When HfSe (I41md) is calculated with PET-OMat-S (machine-learned potential), the lowest optical phonon at the zone centre (negative if imaginary) is 105.0 cm⁻¹.
When ordered Ta0.75Nb0.25AsO (P1) is calculated with optPBE-vdW, the density of states within about 0.4 eV of the Fermi level is 0.405 states/eV per atom.
We ran DFT (PBEsol) on GaAl2AsP2 (I-4m2) and found that its theoretical band gap is 1.41 eV.
We ran rev-vdW-DF2 on Zr2PdAl3 (R-3m) and found that its volume is 17.3 Å³ per atom.
We ran r2SCAN+SOC on InZn2Lu (Fm-3m) and found that its volume is 19.0 Å³ per atom.
When PtSr2H4 (I4/mmm) (+2% biaxial strain parallel to (001)) is calculated with HSE06 hybrid DFT, the volume is 15.2 Å³ per atom.
We ran PET-OMAD-S (machine-learned potential) on ilmenite-type MgSiO3 (+3% uniaxial strain parallel to [0001]) and found that its energy relative to the unstrained cell is 7.819 meV/atom and its uniaxial stress, positive in tension is 9.266 GPa.
When Zn2AuTi (F-43m) is calculated with DFT (PBEsol), the formation energy is -0.28 eV per atom.
We ran r2SCAN meta-GGA on ZnAuPd (Cm) (-0.75% biaxial strain parallel to (001)) and found that its lattice constant a is 8.502 Å, its lattice constant b is 3.920 Å, its lattice constant c is 5.616 Å, its density is 13.43 g/cm³, its mean distance to the nearest neighbour is 2.658 Å and its shortest distance from Zn to its first shell of neighbours is 2.618 Å.
We ran DFT (PBEsol) on Ag3Na3Sb2 (R-3m) (remark: doubtful: the gap is so narrow that the bands may be crossed or inverted) and found that its theoretical band gap is 0.14 eV.
We ran DFT (PBEsol) on Ir3LaB2 (P6/mmm) (remark: without LO-TO splitting) and found that its highest zone-center phonon is 619 cm⁻¹.
We ran r2SCAN+D3(BJ) on double perovskite LuBa2SbO6 and found that its static dielectric constant is 19.6.
When GaZn2Sc3 (P4/mmm) is calculated with SevenNet-0 (machine-learned potential) (remark: without LO-TO splitting), the highest zone-center phonon is 160 cm⁻¹.
We ran DFT (PBEsol) on Ru3Zr2GeSi3 (Amm2) and found that its bulk modulus is 184 GPa.
When Cd4Mg2TeSSe4 (C2/m) is calculated with SevenNet-l3i5 (machine-learned potential), the lowest optical phonon at the zone centre (negative if imaginary) is 33.85 cm⁻¹.
We ran AM05 on CdBaLi2Sb2 (C2/m) (remark: doubtful: this method may have relaxed the cell to another structure than the given one) and found that its formation energy is -0.65 eV per atom.